6R-TaS2 (R3m)
functional: r2SCAN+rVV10
remark: the magnetic order is undecided
largest atom-resolved magnetic moment: 0.22 μ_B
μ_0M_s: 0.05 T
spin polarization ratio at the Fermi energy (absolute value): 33 %

Sn3GeO5 (P21)
functional: HSE06
computed minimum direct band gap: 2.64 eV
computed energy gap including spin-orbit interaction: 2.30 eV